Calculated properties

1. non-crystalline InGaZnO4 formed by cooling at 270 kelvin per picosecond, H atom (neighbours Zn at 1.62 Å (which has 3 O), Zn at 1.72 Å (4 O); nearest O at 2.89 and 3.06 Å) at an O vacancy holding two H (charge +2; as one H on metal and a hydroxyl; the missing O was bonded to 3 Zn; nearest metals Zn at 1.8 Å, Zn at 2.2 Å, Zn at 2.5 Å, Zn at 3.2 Å and In at 3.7 Å): DFT (r2SCAN) (remark: such values missed their lab check, which had only other elements; a learned potential made the glass) C_Q (e²qQ/h) of ²H 0.063 MHz, quadrupolar asymmetry 0.47